Simulation summary

Task: estimate the r2SCAN result for Mg3In2Sn (P4/mmm).
Answer: CIE 1976 lightness 93, redness (a*) -3, b* coordinate in CIELAB colour space 0.00 and colour coordinate C* (CIELAB) 3

Task: estimate the r2SCAN result for ScNi4Ga2 (Fmmm).
Answer: average Sc Bader charge 1.56 e, average Ni Bader charge -0.38 e and average Ga Bader charge -0.01 e

Q: What does r2SCAN give for ScFe2BP (I4mm)?
A: The magnetization is 0.92 T and the spin polarisation at the Fermi level is 23 %.

Q: What does r2SCAN+U+rVV10 give for FeAuBr4 (P-42c)?
A: The total magnetic moment per atom is 0.0 μB per atom.

Task: estimate the r2SCAN result for Ag2Au3Al (Cmmm).
Answer: interband ε_2 averaged over 800–2500 nm 35

Q: What does r2SCAN give for Ba2Ag5Al5 (Pmmm)?
A: The average Bader volume of Ba is 25.6 Å³, the average Bader volume of Ag is 23.7 Å³ and the average Bader volume of Al is 18.2 Å³.

Q: What does r2SCAN give for Ag3Sn (I4/mmm)?
A: The width of the hyperbolic frequency range is 0.00 eV and the interband ε_2 averaged over 800–2500 nm is 30.

Q: What does r2SCAN give for Y3RuRh2 (P4/mmm)?
A: The Y 4d partial density of states at the Fermi level per eV per Y atom is 0.29, the Ru 4d partial density of states at the Fermi level per eV per Ru atom is 0.29 and the Rh 4d partial density of states at the Fermi level per eV per Rh atom is 0.27.

Task: estimate the r2SCAN result for PdPtAg4 (Pmmm).
Answer: imaginary part of the interband dielectric function at 0.5 eV 43, imaginary part of the interband dielectric function at 0.75 eV 30, imaginary part of the interband dielectric function at 1 eV 18, imaginary part of the interband dielectric function at 1.25 eV 16, imaginary part of the interband dielectric function at 1.5 eV 16 and imaginary part of the interband dielectric function at 2 eV 15

Task: estimate the r2SCAN+rVV10 result for Sr2IrSbN (P4/mmm).
Answer: imaginary part of the interband dielectric function at 0.5 eV 23, imaginary part of the interband dielectric function at 0.75 eV 22, imaginary part of the interband dielectric function at 1 eV 10, imaginary part of the interband dielectric function at 1.25 eV 7.1, imaginary part of the interband dielectric function at 1.5 eV 6.0 and imaginary part of the interband dielectric function at 2 eV 5.2

Q: What does r2SCAN give for CsRbGd2O4 (P-6m2)?
A: The average spin moment per Gd atom including induced moments is 7 μ_B.

Task: estimate the r2SCAN result for Ca2Pd3Ga2 (C2/m).
Answer: Ca 3d partial density of states at the Fermi level per eV per Ca atom 0.29, Pd 4d partial density of states at the Fermi level per eV per Pd atom 0.17, Ga 4s partial density of states at the Fermi level per eV per Ga atom 0.055 and Ga 4p partial density of states at the Fermi level per eV per Ga atom 0.60